a collision-limit estimate on ωB97M(2)//PBE0-D3(BJ) gives the gas-phase reaction TiCl4(NMe3) → TiCl4 + NMe3 (remark: not checked against measurements) a log10 of an upper bound on the high-pressure rate constant in s⁻¹ at 200 °C of 10.7, a log10 of an upper bound on the high-pressure rate constant in s⁻¹ at 300 °C of 12.1 and a log10 of an upper bound on the high-pressure rate constant in s⁻¹ at 400 °C of 13.1.